First-principles data

| Formula | Symmetry | Case | Theory | Result | experiment |
|---|---|---|---|---|---|
| ordered Cd0.4Hg0.2Zn0.4S | Cm | +1% uniaxial strain along [010] | DFT-PBE | a-axis length 13.40 Å; lattice parameter b 4.077 Å; lattice constant c 9.948 Å; volumetric mass density 5.020 g cm⁻³; average nearest-neighbor distance ⟨dNN⟩ 2.443 Å; shortest Zn nearest-neighbour distance 2.353 Å | - |
| tantalum aluminum carbide (Ta2Al3C4) | P63/mmc | +2% biaxial strain in the (11-20) plane | DFT (r2SCAN) | a-axis length 3.322 Å; lattice constant c 21.93 Å; volumetric mass density 7.904 g cm⁻³; average nearest-neighbor distance ⟨dNN⟩ 2.058 Å; shortest Ta nearest-neighbour distance 2.212 Å; distance from Ta to its farthest first-shell neighbor 2.516 Å | - |
| ordered W0.5Mo0.5 | Imma | - | DFT-PBE | a-axis length 3.171 Å; lattice parameter b 4.488 Å; lattice constant c 8.983 Å; volumetric mass density 14.54 g cm⁻³; average nearest-neighbor distance ⟨dNN⟩ 2.748 Å | - |
| ordered CrZr0.5Ti0.5N2 | Pmm2 | - | DFT-PBEsol | a-axis length 3.049 Å; lattice parameter b 4.272 Å; lattice constant c 5.870 Å; volumetric mass density 6.495 g cm⁻³; average nearest-neighbor distance ⟨dNN⟩ 2.067 Å | - |
| ordered Ge1.5Si1.5N4 | Pm | -0.75% uniaxial strain along [010] | DFT-PBEsol | a-axis length 7.827 Å; lattice parameter b 2.970 Å; lattice constant c 7.855 Å; volumetric mass density 4.337 g cm⁻³; average nearest-neighbor distance ⟨dNN⟩ 1.760 Å; shortest Si nearest-neighbour distance 1.724 Å | - |
| hafnium zirconium titanium nitride (HfZrTiN3) | Imm2 | -0.75% uniaxial strain along [100] | DFT-PBEsol | a-axis length 3.112 Å; lattice parameter b 4.446 Å; lattice constant c 9.426 Å; volumetric mass density 9.158 g cm⁻³; average nearest-neighbor distance ⟨dNN⟩ 2.182 Å; shortest N nearest-neighbour distance 2.169 Å | - |
| spinel CoNi2S4 | Fd-3m | at 12 GPa | DFT-PBEsol | a-axis length 9.026 Å; volumetric mass density 5.503 g cm⁻³; average nearest-neighbor distance ⟨dNN⟩ 2.092 Å; shortest Co nearest-neighbour distance 2.047 Å; distance from Co to its farthest first-shell neighbor 2.047 Å; relative volume variation -6.812 % | CoNi2S4 (siegenite, spinel type, Fd-3m) at ambient pressure: a = 9.43 Å |
| PbRhAs2 | R3m | at 4 GPa | DFT-PBEsol | a-axis length 3.848 Å; lattice constant c 22.20 Å; volumetric mass density 8.048 g cm⁻³; average nearest-neighbor distance ⟨dNN⟩ 2.429 Å; mean bond length between the Rh site and its 4 nearest neighbours 2.337 Å | - |
| Co-Cu compound Co5Cu3 | Fmm2 | - | DFT-PBEsol | a-axis length 4.928 Å; lattice parameter b 8.137 Å; lattice constant c 8.579 Å; volumetric mass density 9.372 g cm⁻³; average nearest-neighbor distance ⟨dNN⟩ 2.453 Å; shortest Cu nearest-neighbour distance 2.452 Å | - |
| ordered Sn0.125Si0.375Ge0.5 | Cm | Cm order with 33% unlike pairs | DFT-PBE | a-axis length 26.67 Å; lattice parameter b 4.066 Å; lattice constant c 7.059 Å; volumetric mass density 4.299 g cm⁻³; average nearest-neighbor distance ⟨dNN⟩ 2.449 Å; angle β between the conventional lattice vectors a and c 95.08 ° | - |
| Fe-Pt-Ni compound FePt2Ni | P4/mmm | - | DFT-PBE | a-axis length 3.865 Å; lattice constant c 3.691 Å; volumetric mass density 15.20 g cm⁻³; average nearest-neighbor distance ⟨dNN⟩ 2.672 Å; shortest Pt nearest-neighbour distance 2.672 Å; distance from Pt to its farthest first-shell neighbor 2.733 Å | a = 3.871, c = 3.635 Å (ferronickelplatinum), density 15.39 g/cm³ (ferronickelplatinum, calculated from X-ray cell) |
| ordered In0.5Ga0.5TlSe2 | P2/m | +1.5% biaxial strain in the (001) plane | DFT-PBEsol | a-axis length 6.915 Å; lattice parameter b 3.970 Å; lattice constant c 7.403 Å; volumetric mass density 7.428 g cm⁻³; average nearest-neighbor distance ⟨dNN⟩ 2.809 Å; shortest In nearest-neighbour distance 2.764 Å | - |
| niobium tungsten telluride (NbWTe4) | - | 2D sheet, +3% uniaxial strain along a shortest lattice vector | DFT (LDA) | a-axis length 3.617 Å; lattice parameter b 6.042 Å; average nearest-neighbor distance ⟨dNN⟩ 2.719 Å; distance between the outermost atomic planes 3.787 Å; shortest W nearest-neighbour distance 2.688 Å; distance from W to its farthest first-shell neighbor 2.740 Å | - |
| NdNi9Au2 | R-3m | - | DFT-PBE | a-axis length 4.893 Å; lattice constant c 23.40 Å | - |
| calcium bismuth tantalum oxide (Ca3BiTaO7) | I4mm | at 2 GPa | PBE+D3(BJ) | a-axis length 3.848 Å; lattice constant c 25.08 Å; volumetric mass density 5.562 g cm⁻³; average nearest-neighbor distance ⟨dNN⟩ 2.096 Å; shortest Ta nearest-neighbour distance 1.923 Å; distance from Ta to its farthest first-shell neighbor 2.069 Å | - |
| ordered CuS0.5Se0.5 | P3m1 | at 20 GPa | DFT-PBE | a-axis length 3.661 Å; lattice constant c 16.09 Å; volumetric mass density 6.350 g cm⁻³; average nearest-neighbor distance ⟨dNN⟩ 2.187 Å; shortest Cu nearest-neighbour distance 2.146 Å; distance from Cu to its farthest first-shell neighbor 2.271 Å | - |